Computed values

diamond cubic silicon, Se$_\text{Si}$, charge-neutral / PBEsol (remark: rough, as its electronic state depends on the k-points) / Se–Si distance to the 4 nearest Si neighbors: 2.54 Å